First-principles data

single N atom on freestanding graphene with one O-substituted nanopore (six-carbon ring removed, all 6 rim C atoms replaced) by HSE06-D3(BJ) on r²SCAN+rVV10 geometries (remark: barely checked against measurements) → binding energy at the most stable site (relative to the free atom, positive if bound) 3.00 eV
amorphous In-Ga-Zn-O (In:Ga:Zn = 1:2:1), Ga atom (bonded to 4 O; 3.17 Å from the defect) at an O vacancy holding one H (charge -1; as H on metal; the missing O was bonded to 1 In, 1 Ga and 1 Zn; nearest metals Ga at 1.8 Å, Zn at 2.1 Å, In at 2.6 Å, Zn at 3.0 Å and Ga at 3.2 Å) by HSE06 on r²SCAN geometries (remark: such values missed their lab check; a learned potential made the glass; it may ionize in a larger cell; metals trap two of the electrons, and in HSE06 such forms are almost never as stable as charge +1) → quadrupole interaction constant C_Q of the ⁷¹Ga nucleus -13.1 MHz
bare InP(110), surface In atom (bonded to 3 P, and to O of the adsorbate; 0.3 Å below the adsorbate-free surface's top heavy atom) beside reacted RuO4 (split into O3Ru (on In and P) and O (on In and P)), coverage 0.68 per nm² by r²SCAN on r²SCAN+rVV10 geometries (remark: other products may be lower) → In Bader charge (ground state) 1.02 e, Bader atomic charge q(In) in the core-hole final state, hole charge counted 1.19 e
a-InGaZnO4 terminated by OH at an areal density of 6.9 nm⁻², band of the symmetric Mo-O stretch of O bonded to Mo (one mode per cell) at the reacting site before the step O-H* + O-MoO2Cl* → (O)2MoO2* + HCl (earlier: MoO2Cl2 binds at O-H and loses Cl as HCl), 1.2 nm² cell by rev-vdW-DF2 (remark: such values missed their lab check in r2SCAN+rVV10; one small patch, and a learned potential made the glass) → vibrational frequency in the harmonic approximation 954 1/cm
fragmentation of adsorbed CH3NH into CH3 and NH adspecies on Al-terminated NiAl(100) by optB88-vdW//rev-vdW-DF2 (remark: not checked against measurements) → ΔE_rxn (species adsorbed separately) -0.52 eV
(-111)-oriented monoclinic ZrO2 after surface hydroxylation (4.5 × 10¹⁴ OH/cm² in bridging sites), surface O atom (bonded to Zr, and to Hf of the adsorbate; 0.7 Å above the adsorbate-free surface's top heavy atom; one of 2 alike) beside the adsorbed product of the step O-H* + O-HfCl3* → (O)2HfCl2* + HCl (earlier: HfCl4 binds at O-H and loses Cl as HCl), coverage 0.75 per nm² by PBEsol ΔSCF on r²SCAN+rVV10 geometries (remark: its lab check passed, but had no case like this; the product may have lower forms) → O 1s BE (vs. E_vac of the adsorbate-free surface, one-point calibration to experiment) 533.48 eV, O 1s binding energy shift relative to the substrate peak -1.35 eV
5-fold site on the GaF3(01-12) surface, reaction Ga(NH2)2* + F* → Ga vacancy + GaF(NH2)2(g) at a top Ga atom (originally bonded to 5 F), 2.01 nm² cell by r²SCAN+rVV10 (remark: not checked against measurements; a state may be metastable) → ΔE_des of the etch product 5.68 eV
the reactant complex of the gas-phase abstraction Cu(P(CH3)3)(acac) + O → Cu(CH3C(O)CHC(CH2)O)(P(CH3)3) + OH, triplet; acac: acetylacetonate by ωB97X-D3(BJ) → S_rel (298 K, 1 bar, separated reactants as zero) -120.5 J/(mol K), d(Cu–O) of the additional bond between the reactants 1.83 Å, Mayer bond index of the additional Cu–O bond joining the two reactants 0.86, net Hirshfeld charge on the first reactant moiety 0.40 e, α minus β electron population on the first reactant's atoms 0.91
polar orthorhombic (Pca21) Hf0.25Zr0.75O2 with Ti on 6.25% of the cation sites, stress-free, one quasi-random Zr23Hf7Ti2O64 cell, uniform polarization reversal with oxygen crossing the cation planes, through Pbcm by DFT-LDA (remark: not checked against measurements) → ferroelectric switching barrier 125.5 meV per formula unit, E_reversed − E_initial (dopants fixed in place) 0.3 meV per formula unit, ½ΔP on switching, c-axis component 66.9 μC/cm2
zinc blende gallium(III) phosphide (F-43m, No. 216), P-site Si (Si_{P}), charge 0, spin 1/2, about Cs symmetry, nucleus: Si with 4 Ga at 2.36 to 2.45 Å, part of the defect and with the most spin by r²SCAN on HSE06 geometries (remark: probably depends on the cell's size; sensitive to the k-mesh; the isotropic part lacks core polarization) → ²⁹Si isotropic hyperfine coupling constant -16.1 MHz, anisotropic part b of the silicon-29 hyperfine interaction (where A∥ = a + 2b) -22.8 MHz
heavily selenium-doped 3C-SiC (F-43m, doping concentration 3.0×10²¹ cm⁻³, 6.25% C-site substitution), periodic array of neutral dopants, at the undoped r2SCAN lattice, site symmetry -43m by r2SCAN meta-GGA (remark: not checked against measurements) → average distance from Se to its nearest neighbors 2.267 Å, off-site displacement of the selenium atom 0.00 Å, average nearest-neighbor distance of the replaced atom in the undoped crystal 1.887 Å
unsupported (100) film of bct (P42/mnm) GaN, 6 cation layers thick, indexed on a 5.5 × 5.5 × 3.2 Å cell, 2×1 cell, with 4 H2O taken up on each face per 35 Å² cell by r²SCAN+rVV10 (remark: not checked against measurements) → average bond length of 4-fold coordinated surface N 1.94 Å, average q_Bader of surface N bound to 4 cations -1.62 e, average bond length of surface NH3 bonded to 1 metal atom 2.33 Å, average Bader charge of surface NH3 bonded to 1 cation 0.04 e, average bond length of 3-fold coordinated surface O 1.88 Å, average q_Bader of surface O bound to 3 cations -1.32 e